Computed values

With PBE0-D3(BJ)//ωB97X-D3(BJ), we obtain for gaseous YF (name: yttrium monofluoride) (remark: not checked against measurements; more diffuse functions might bind the anion more) an adiabatic electron affinity EA_ad of 0.45 eV and a vertical detachment energy of the anion of 0.49 eV.
With r²SCAN-D4//ωB97X-D3(BJ), we obtain for gaseous HfH3 (name: hafnium trihydride) (remark: not checked against measurements; a ground state's spin is unsure) an adiabatic electron affinity EA_ad of 0.61 eV and a vertical detachment energy of the anion of 0.60 eV.
Calculations on gaseous SnMe3(OAc) (name: (acetato)trimethyltin) with ωB97M-V//ωB97X-D3(BJ) (remark: not checked against measurements; the ion is at best metastable) yield an EA_ad (rearranged anion structure) of -0.07 eV and a VDE of the anion after isomerisation of 1.90 eV.
With PBE0-D3(BJ)//ωB97X-D3(BJ), we obtain for gaseous Cl2 (name: chlorine) (remark: this method's mean absolute error is over its lab check's limit) an adiabatic electron affinity EA_ad of 2.54 eV.